Calculated properties

crystal & space group & system & theory & displacement of Ce from the lattice site [Å] \\
\hline
ZnInGaO$_4$ & R3m, No. 160 & Ce$_{\mathrm{Ga}}$, ordered model, q = +1 & DFT (r2SCAN) & 0.07 \\